compound	space group	system	theory	bond length r(H–C) in the defect centre [angstrom]	total magnetic moment (spin contribution) [μB]
4H-SiC	P63mc	Ti on Si's site next to interstitial H, 4H polytype, charge +1, Cs symmetry	r²SCAN	1.082	0